First-principles data

According to GGA-PBEsol, a (001)-oriented SiSn surface (space group P4_322) (H-capped slab of thickness 8.9 Å) has an EA of 3.68 eV.
According to r2SCAN+rVV10, the neutral O(i) defect in NiCo5Se8 (space group I-4m2) (vs. pure elements, 28 atoms/cell) (remark: doubtful: it includes the strain energy of another functional's geometry) has a defect formation energy of -0.11 eV.
At the MACE-MPA-0 (machine-learned potential) level, Hg2SSe (space group I-42d) shows a bulk modulus B_0 of 43 GPa.
According to PET-OMAD-S+D3(BJ) (machine-learned potential), a (11-20)-oriented CaMg2PBi surface (space group P3m1) (d_slab = 8.9 Å) has a specific surface energy of 0.95 J/m2.
At the r2SCAN meta-GGA level, AlCu2Ca (space group R3m) shows a cell length a of 4.196 Å, a cell parameter along the c axis of 15.53 Å, a theoretical density of 4.084 g/cm³, an average nearest-neighbor distance ⟨d_NN⟩ of 2.576 Å and a shortest interatomic distance of 2.437 Å.
At the MACE-MPA-0 (machine-learned potential) level, the (11-20) surface of HfTiNi2Si2 (space group R3m) (4.0 Å film) shows a specific surface energy of 1.99 J/m2.
At the r2SCAN+D3(BJ) level, the Se(Br) defect (site 2 of 5) in Hf2CsBr9 (space group P2/c) (1 in every 36 substituted) shows a net magnetic moment of the simulation cell (spin only) of 1 μ_B and a maximum atom-resolved spin moment of 0.596 μ_B.
At the HISS level, a (11-20)-oriented Sr2AsI surface (space group R-3m) (d_slab = 9.1 Å) shows a theoretical E_g (direct) of 1.821 eV.
At the rev-vdW-DF2 level, the Pb(Li) defect (site 2 of 5) in Li4TeO5 (space group P-1) (1 in every 16 substituted) (remark: doubtful: it includes the strain energy of another functional's geometry) shows a substitution energy of 4.03 eV.
At the r2SCAN+rVV10 level, a (010)-oriented Fe2P2O7 surface (space group C2/m) (d_slab = 4.0 Å) shows a total magnetic moment per atom of 0.73 μ_B/atom.
According to r2SCAN meta-GGA, a (100)-oriented CuSr2O2ClI surface (space group I4mm) (d_slab = 4.0 Å) has a mean density of states in a window of roughly ±0.2 eV centred on E_F of 0.200 states/eV per atom.
At the HSE06 hybrid DFT level, PtCaN (space group P4_2/mmc) shows a mean density of states in a window of roughly ±0.4 eV centred on E_F of 0.240 states/eV per atom.
According to PBEsol+D3, Se substituting for Te (next to 3 Cd and 1 Hg) in Cd2HgTe3 (space group P3m1) (1 in 12) has a theoretical highest occupied to lowest unoccupied eigenvalue gap of 0.000 eV.
At the HSE06 hybrid DFT level, a (101)-oriented Co2SrSb2 surface (space group I4/mmm) (d_slab = 4.0 Å) (remark: doubtful) shows a WF of 4.63 eV.
According to vdW-DF-C09, the neutral Ni(Si) defect in Al4NiY2Si2 (space group I4/mmm) (36-atom supercell) has a mean density of states in a window of roughly ±0.4 eV centred on E_F of 0.363 states/eV per atom.
At the rVV10 level, a 2D sheet of Sn3Hf2Se10 (space group C2/m) (layer count 2) shows a mean density of states in a window of roughly ±0.2 eV centred on E_F of 0.318 states/eV per atom.
According to GGA-PBEsol, a (100)-oriented CoScBN surface (space group P4/nmm) (d_slab = 9.9 Å) has a specific surface energy of 2.63 J/m2.
At the r2SCAN meta-GGA level, SnNi4Y2Ge3 (space group P-4m2) shows a cell length a of 4.103 Å and a cell parameter along the c axis of 9.829 Å.
According to PET-OMat-S (machine-learned potential), the Ta(Zr) defect in TiZrSe4 (space group P2/m) (1 in every 4 substituted) (remark: doubtful: it includes the strain energy of another functional's geometry) has a substitution energy of 1.55 eV.
At the optB88-vdW level, the neutral V(W) defect in NiWTi2 (space group P4/mmm) (32-atom supercell) shows a mean density of states in a window of roughly ±0.4 eV centred on E_F of 0.996 states/eV per atom.
At the GGA-PBEsol level, NaBeP (space group P-6m2) shows a ΔE_f of -0.44 eV per atom.
At the GGA-PBEsol level, SnMg3SrN4 (space group Cm) shows a bulk modulus B_0 of 102 GPa.
At the SevenNet-l3i5 (machine-learned potential) level, a (11-20)-oriented Al3Co surface (space group P-3m1) (d_slab = 8.4 Å) shows a specific surface energy of 1.34 J/m2.
According to TM, the (100) surface of PtPd6Ag2 (space group C2/m) (16.6 Å film) has a theoretical VBM–CBM gap of 0.00 eV.